DFT results

| formula | system | functional | mean length of the Ge atom's bonds to the host (in the top atomic layer) [Å] | mean length of the Ge atom's bonds to the host (in the second atomic layer) [Å] | mean length of the Ge atom's bonds to the host (in the third atomic layer) [Å] | mean length of the Ge atom's bonds to the host (in the fourth atomic layer) [Å] | mean length of the Ge atom's bonds to the host (in the sixth atomic layer) [Å] |
|---|---|---|---|---|---|---|---|
| H-covered Si(110) | neutral Ge atom on Si's site, 1.25 nm² cell | r2SCAN+rVV10 | 2.38 | 2.39 | 2.39 | 2.39 | 2.39 |